Formula, Space group, Functional, Density of states within about 0.2 eV of the Fermi level [states/eV per atom], Mean Fermi velocity [10⁵ m/s]
ReSSe, R3m, PW91, 0.714, 3.406